## tetragonal Au₂In₂SnSb (P4̄m2), Bi replacing Sb, site fraction 1/4
hybrid DFT (HSE06) results
substitutional energy: 0.0 eV

## cubic La₆In₂CO (Fm3̄m), Cl replacing C, site fraction 1/4
hybrid DFT (HSE06) results
density of states N(E) averaged over approximately EF ± 0.4 eV: 0.405 states/eV per atom